Computed values

PBEsol run on Hf3Si3N8 (space group C2), on the lattice of Si3Ge3N8 finished: computed band gap = 1.4 eV